Compound; Symmetry; Case; Theory; Remark; Result; measured
delafossite YCuO2; R-3m; uniaxial strain ε = -1% along [11-20]; DFT (PBEsol); -; mean atomic volume 15.0 Å^3/atom; -
YRhF6; R-3; -; r2SCAN-L; doubtful: it relaxed to a cell whose proportions differ from the given one's by over 8%; formation energy per atom -2.96 eV/atom; -
rhombohedral InGaNAs; R3m; -2% equibiaxial strain in (0001); r2SCAN meta-GGA; -; "lattice constant a 3.664 Å; c-axis lattice parameter 38.23 Å; calculated density 6.130 g/cm3; mean nearest-neighbour distance 2.183 Å; shortest In–neighbor distance in the first coordination shell 2.146 Å; distance from In to its farthest first-shell neighbor 2.207 Å"; -
monoclinic tungsten pentafluoride; C2/c; -; optB88-vdW; -; frequency of the lowest Γ-point optical mode (negative values denote imaginary frequencies) 69.44 cm⁻¹; -
tetragonal Y2NbVO8; I-4m2; -; HSE06 hybrid DFT; -; calculated E_g 4.89 eV; -
tetragonal selenium; P42/mnm; -; r2SCAN+D3(BJ); "doubtful; without LO-TO splitting"; highest-frequency Γ mode without LO–TO splitting 380 cm⁻¹; Se (trigonal, P3121): highest zone-centre phonon = 237 cm⁻¹ (A1 Raman)
Ni2In3; P-3m1; +0.8% uniaxial strain along [11-20]; MACE-MPA-0 (machine-learned potential); -; frequency of the lowest Γ-point optical mode (negative values denote imaginary frequencies) 94.20 cm⁻¹; -
trigonal Ga3BN2P2; P3m1; -; MACE-MPA-0 (machine-learned potential); -; "stiffness matrix element C44 34.86 GPa; Poisson's ratio (Voigt–Reuss–Hill average) 0.288; estimated Vickers hardness (empirical correlation) 5.951 GPa; polycrystalline longitudinal sound velocity 5.343 km s⁻¹; polycrystalline transverse sound velocity 2.916 km s⁻¹; Θ_D (elastic) 402.9 K"; -
WC-type niobium nitride; -; -; AM05; -; frequency of the lowest Γ-point optical mode (negative values denote imaginary frequencies) 530.3 cm⁻¹; -
hexagonal MgRh5; P-62m; (0001) plane strained biaxially by +2%, remaining dimensions unchanged; HSE06 hybrid DFT; -; calculated E_g 0.00 eV; -
SnSSe; P63mc; -; r2SCAN+D3(BJ); -; frequency of the lowest Γ-point optical mode (negative values denote imaginary frequencies) 25.02 cm⁻¹; -
orthorhombic BiSbOS2; Ima2; -; DFT (PBEsol); without LO-TO splitting; highest-frequency Γ mode without LO–TO splitting 438 cm⁻¹; -